DFT results

[optB88-vdW//rev-vdW-DF2] reaction NiCp(NO)* → Ni(cyclo[CCHCHCHCH])(NO)* + H* on Ni/Si-terminated NiSi(111) precovered with 2.6 N(CH3)2 per nm², in-plane cell area 1.16 nm² (remark: the same calculation in rev-vdW-DF2 missed its lab check on clean surfaces' barriers; the layer rearranges into a higher form than its reference, and a lower one may exist; an adsorbed state may be short-lived; a lower path may have been missed): Ea from the adsorbed reactant = 1.74 eV
[r2SCAN-D4//ωB97X-D3(BJ)] gas-phase dissociative ionization e⁻ + Fe(iPr-amd)2 → Fe(iPr-amd) + iPr-amd⁺ (rearranged) + 2 e⁻, iPr-amd: N,N'-diisopropylacetamidinato (remark: not checked against measurements; a ground state's spin is unsure): thermochemical threshold at 0 K = 9.84 eV
[r2SCAN+rVV10] (10-10) face of beta-Si3N4 carrying 4.5 NH2 and 4.5 NH groups per square nanometer, etch step (*N)SiF3 + HCl(g) → *NH + SiClF3(g) (HCl breaking the last Si-N back bond; once the site has reacted with 2 HF; the site also has a dative bond to *NH2), simulation cell of 1.32 nm² (remark: not checked against measurements): energy of the separated products relative to the separated reactants = 0.13 eV
[rev-vdW-DF2//r2SCAN+rVV10] Ge(110) surface with each topmost Ge atom bonded to one H atom, etch step (*Ge)(*GeH)2GeCl + HF(g) → (*Ge)(*GeH)GeClF + *GeH2 (HF breaking the Ge-Ge chain bond), simulation cell of 1.36 nm² (remark: r2SCAN+rVV10 missed its lab check on barriers): reaction barrier measured from the adsorbed initial state = 2.24 eV, relative TS energy (separated reactants = 0) = 1.93 eV, reverse barrier = 0.95 eV
[PBEsol on rescaled r2SCAN geometries] Ti2AlN in P6_3/mmc, #194, C_i, most stable, C-for-N kick-out, C surrounded by 6 Ti, host N relaxed off lattice sites, μ_C from CH4 with loss of H2 (remark: not checked against measurements; the lowest interstitial has a host atom off its site, which may take a high barrier to reach; in the undisturbed crystal it would dissolve less, bind to vacancies more strongly and perhaps move faster): heat of solution without zero-point correction = 1.93 eV, solution energy including r2SCAN zero-point energy = 1.40 eV
[rev-vdW-DF2//r2SCAN+rVV10] fluorinated monoclinic ZrO2(-111), with 18.0 F per nm², reaction Zr(HCOO)* + F* + HCOOH(g) → Zr(HCOO)2* + HF(g) at a top Zr atom (originally bonded to 6 F; already out on the surface, 6.4 Å from its lattice site), in a rebuilt form of the surface, 1.33 nm² cell (remark: not checked against measurements; includes a rearrangement of the surface; the surface has many rebuilt forms, and lower ones may exist; the surface is metastable, as it has a lower form): ΔE_uptake of the ligand = -0.26 eV
[r2SCAN-D4//ωB97X-D3(BJ)] the product complex of the gas-phase ligand exchange Nb((CH3)3CN)(N(CH3)2)3 + SiH(CH3)3 → NbH((CH3)3CN)(N(CH3)2)2 + Si(CH3)3(N(CH3)2), singlet (remark: not checked against measurements): enthalpy relative to the separated reactants at 298 K = 8.0 kJ/mol
[r2SCAN] rhombohedral perovskite LaAlO3, F_O-H_i pair, q = 0 (remark: such values missed their lab check): initial-state O 1s core-level binding energy shift relative to the pristine crystal for an atom 2.9 Å from the defect center (higher value of 2 inequivalent site types at that distance) = 0.00 eV, initial-state O 1s core-level shift ΔEB with respect to the perfect crystal for the atom at 3.2 Å from the defect centre = -0.30 eV, initial-state O 1s core-level shift ΔEB with respect to the perfect crystal for the atom at 5.3 Å from the defect centre = -0.19 eV
[r2SCAN with HSE06 band edges] rhombohedral BaTiO3 in R3m, Y on Ti's site, with the pure elements as reservoirs (remark: not checked against measurements): formation energy for EF in the middle of the band gap = 0.80 eV, most stable charge state with the Fermi level at midgap = -1 e
[PBEsol ΔSCF on HSE06 geometries] monoclinic-phase (001) HfO2 on top of a-SiO2, Hf atom (bonded to 5 O at 2.00 to 2.63 Å and 1 Hf at 3.24 Å; 1.7 Å from the defect's centre; 1.1 Å into the monoclinic HfO2 from the interface) at an O vacancy (charge 0; 0.7 Å into the monoclinic HfO2 from the interface) in a stack (remark: atoms' shifts narrowly missed their lab check; one small model of the interface; the frozen core made Hf's shifts 21% too large in test molecules): Hf 4f CLS vs. the same atom with the defect absent = -0.41 eV, contribution of initial-state effects to the hafnium 4f XPS shift compared with the same atom without the defect = 0.06 eV, Hf 4f chemical shift due to final-state effects, relative to the same atom in the defect-free system = -0.47 eV
[r2SCAN ΔSCF on r2SCAN+rVV10 geometries] fluorinated (-111) face of monoclinic-phase HfO2 carrying 18.3 fluorine atoms per square nanometer, surface F atom (bonded to Hf, and to Ta of the adsorbate; 0.1 Å above the adsorbate-free surface's top heavy atom) beside intact adsorbed TaCl5, surface coverage 0.76 nm⁻² (remark: its lab check passed, but had no case like this; the surface is metastable, as it has a lower form; partly dissociated, with a bond stretched by over 18%; a bond of the surface opens): BE(F 1s) relative to E_vac of the surface prior to adsorption (single-line experimental calibration) = 692.96 eV
[rev-vdW-DF2] surface step AlH3(N(CH3)3)* → H* + AlH2(N(CH3)3)* on Cl-precovered Rh(111) (6.0 Cl per nm²), in-plane cell area 1.01 nm² (remark: this method missed its lab check on clean surfaces' barriers; an adsorbed state may be short-lived; it may split as it lands; the saddle has no imaginary mode on a rigid slab; the saddle is mainly another motion than the bond's breaking): Ea from the adsorbed reactant = 0.04 eV